compound; space group; case; functional; remark; result
rock salt zirconium nitride; Fm-3m; point defect W_{Zr}; GGA-PBEsol; not checked against measurements; "Ω_rel -4.4 Å³; formation energy sensitivity to equibiaxial tensile strain in the (001) plane, ∂E_form/∂ε 120 meV/%; strain coefficient of the formation energy for uniaxial stress along [100], tension positive 50 meV/%"
Si0.5Ge0.5(100), with OH on each dimer's Si and H on its Ge, on alternate sides of the row; -; recoil ejection of H from the surface, kick along the outward normal to the H atom, which has 1 H-O bond to the surface and is outermost, 1.22 nm² cell at 0 K; r2SCAN+rVV10 on r2SCAN geometries; not checked against measurements; unrelaxed removal energy of neutral H (all atoms fixed) 4.46 eV
bare Si(100) slab with p(2×2) dimer buckling; -; "surface Si atom (bonded to 3 Si, and to Zn of the adsorbate; 0.2 Å below the adsorbate-free surface's top heavy atom) beside reacted ZnMe2 (split into CH3Zn (on Si) and CH3 (on Si)), coverage 0.85 per nm²"; HSE06 ΔSCF on r2SCAN+rVV10 geometries; "its lab check passed, but had no case like this; other products may be lower"; "Si 2p3/2 XPS peak position on a binding-energy scale zeroed at the adsorbate-free surface's vacuum level and calibrated with one measured line 103.94 eV; binding energy offset of the silicon 2p3/2 photoemission peak from the substrate's own peak -0.35 eV"
diamond-cubic Ge; Fd-3m; Sb on Ge's site, charge +1, no free-carrier scattering, 1e20 defects/cm³; HSE06 (partly with r2SCAN force constants) + T-matrix and Boltzmann transport; the same calculation in r2SCAN missed its lab check on dopants that give free carriers; "mean phonon-defect scattering rate at 0.5 THz (mass perturbation only) 0.0049 ns⁻¹; mean phonon-defect scattering rate at 1 THz (mass perturbation only) 0.098 ns⁻¹; mean phonon-defect scattering rate at 1.5 THz (mass perturbation only) 0.85 ns⁻¹; mean phonon-defect scattering rate at 2 THz (mass perturbation only) 9.2 ns⁻¹; mean phonon-defect scattering rate at 3 THz (mass perturbation only) 8.9 ns⁻¹; mean phonon-defect scattering rate at 4 THz (mass perturbation only) 3.7 ns⁻¹"
anatase TiO2; I41/amd; Fe on Ti's site, charge 0, spin 2, about D2d symmetry, nucleus: Ti with 6 O at 1.88 to 2.01 Å, 3.04 Å from the atom with the most spin, mean of 4 alike; HSE; hardly checked against measurements for such a metal; "⁴⁷Ti Fermi contact term a_iso -0.76 MHz; ⁴⁷Ti anisotropic hyperfine coupling b (A∥ = a + 2b) -0.22 MHz"
reaction Rh(EtCp)(chd)* + H* → Rh(chd)* + EtCpH* on Rh(111); -; EtCpH: 1-ethylcyclopentadiene, chd: 1,3-cyclohexadiene; rev-vdW-DF2; this method puts whole depositions too far uphill; surface reaction energy ΔE, each adsorbate in its own cell -1.45 eV
Ru(0001)-p(2×2)-O (θ = 1/4, hcp sites); -; C atom (bonded to 2 C and N) of intact adsorbed aniline, coverage 0.99 per nm²; r2SCAN ΔSCF on r2SCAN+rVV10 geometries; its lab check passed, but had no case like this; carbon 1s electron binding energy below the Fermi level after calibration against a single experimental peak 285.43 eV
bare NiAl(110); -; "surface Al atom (bonded to 6 Ni and 2 Al, and to F of the adsorbate; 0.3 Å above the adsorbate-free surface's top heavy atom) beside adsorbed atomic F, coverage 1.08 per nm²"; r2SCAN on r2SCAN+rVV10 geometries; -; "ground-state q_Bader(Al) 1.91 e; net Bader charge of the core-ionized aluminum atom, core-hole charge included 0.73 e"
NEt3 adsorbed on dried amorphous SiO2, with strained, exposed Si and 1.4 free OH per nm²; -; coverage 0.69 per nm², intact; HSE06-D3//r2SCAN+rVV10; "the same calculation in r2SCAN+rVV10 missed its lab check; one small patch, and a learned potential made the glass; the surface is metastable, as it has a lower form"; adsorption energy E_ads (negative = exothermic) -1.77 eV
amorphous In-Ga-Zn oxide (In:Ga:Zn = 10:1:1); -; "O atom (bonded to 4 In; to 3 In without the defect; 3.06 Å from the defect) at interstitial H (charge -1; as H on metal; nearest metals In at 1.8 Å, In at 2.0 Å, Ga at 3.2 Å, In at 3.3 Å and Zn at 3.5 Å)"; r²SCAN; "not checked against measurements; a learned potential made the glass; usually not the lowest form at this charge; without the cell's charged background, about 0.2 eV higher per unit of positive charge; with the core hole its sign may differ"; "initial-state O 1s core-level shift (CLS) from the mean O binding energy in the defect-free film -0.19 eV; O 1s binding energy shift without final-state effects, relative to the same atom in the absence of the defect -0.15 eV"
PSG with a 1:8 P:Si atomic ratio (modeled as Si32P4O74); -; reaction Si-O + H2O → Si-OH + H-O of one molecule with one Si-O bond, at one 1.65 Å bond picked for a low product, with the attacked Si bonded to 4 O, and the leaving O to 1 P and 1 Si at an angle of 130° to the bond, with the molecule beside it, before it reacts; r2SCAN+rVV10; the glass is a bond-switching model; "net charge on the attacked Si by Bader partitioning 3.27 e; AIM charge on the departing oxygen atom -1.58 e; atoms-in-molecules (AIM) net charge of the molecule's oxygen -1.29 e; partial charge (Bader) on the transferred H 0.62 e"
the reactant complex of the gas-phase addition MoOCl3 + CH3OH → Mo(CH3O)(OH)Cl3; -; doublet; ωB97X-D3(BJ); -; "length of the H–O bond that is cleaved in the reaction 0.97 angstrom; Mayer bond order for the hydrogen–oxygen bond that undergoes cleavage in the reaction 0.93; r(Mo–O) for the bond made in the reaction 2.18 angstrom; bond order (Mayer) of the Mo–O bond formed on going from reactants to products 0.34; r(H–O) for the bond made in the reaction 3.29 angstrom; bond order (Mayer) of the H–O bond formed on going from reactants to products 0.00"